Simulation summary

compound; symmetry; theory; atomic volume [Å³/atom]
rhombohedral Ba2V3(PF6)F18; R32; DFT-HSE06; 28.6
cubic ScVWO7; P213; r²SCAN+rVV10; 17.9
orthorhombic NbSeO4; Pnma; r²SCAN+rVV10; 14.1
FeInReO6; P-421m; DFT-r2SCAN; 11.4
tetragonal VCu2Zn; P4/nmm; DFT-r2SCAN; 12.6
Te2SO3; P21; r²SCAN+rVV10; 19.3
MnFe3O2(PO4)2; P21/c; r²SCAN+U; 11.3
orthorhombic MnCoAl; Cmcm; DFT-r2SCAN; 12.3